When self-trapped holes (a peroxide at charge +2) in amorphous Ga-Zn oxide (Ga:Zn = 1:1) (Fermi level at the conduction band minimum, against the perfect film) is calculated with DD-PBE0 (remark: a learned potential made the glass; not checked against measurements, and a related check on crystals missed), the standard deviation over sites of the formation energy at the VBM, charge +2 is 0.48 eV.